r2SCAN meta-GGA gives a Zr<sub>6</sub>RuO(110) slab (P-1, No. 2) a work function of 3.2 eV. r2SCAN meta-GGA predicts that the (110) surface of MgPd2As (Pnma) has a work function of 4.7 eV. r2SCAN meta-GGA predicts that a HfZr<sub>2</sub>Si(101) slab (P4<sub>2</sub>/n, No. 86) has a work function of 3.5 eV. r2SCAN meta-GGA gives the (001) surface of Mn4ZnC2 (Pnma) a work function of 4.0 eV. r2SCAN meta-GGA predicts that an Y<sub>2</sub>AlN(150) slab (Cmcm, No. 63) has a work function of 3.0 eV. r2SCAN meta-GGA predicts that a ZrGe(101) slab (Cmcm, No. 63) has a work function of 4.1 eV. r2SCAN meta-GGA predicts that a Sc<sub>4</sub>Cu<sub>7</sub>Be(11-22) slab (P-3m1, No. 164) has a work function of 3.7 eV. r2SCAN meta-GGA gives a LuThSi<sub>2</sub>(221) slab (C2/c, No. 15) a work function of 3.5 eV.